Simulation summary

ZnPt3S4 (space group P-43n) by r2SCAN+rVV10 → density ρ 9.57 g cm⁻³, E_coh per atom 4.65 eV/atom
hexagonal Th2NiP2 (space group P63/mmc), (10-13) slab, nonmagnetic calculation by r2SCAN meta-GGA → γ_surf 1.46 J/m²